Q: What does DFT (PBEsol) give for a dilute Ca solute in HfZr3N2 (space group P-3m1)?
A: The heat of solution of calcium on the hafnium sublattice is 1.53 eV, the Hf-site substitutional solution enthalpy of Ca at solute saturation is 1.53 eV and the relaxation volume of Ca on the Hf site is 5.3 Å^3.